{"formula": "Nb5CuSn3", "sg": "P63/mcm", "xc": "BEEF-vdW", "magnetization M [μ_B/atom]": 0.00}
{"formula": "GaGe14VO32", "sg": "Cmmm", "xc": "r2SCAN+rVV10", "magnetization M [μ_B/atom]": 0.00}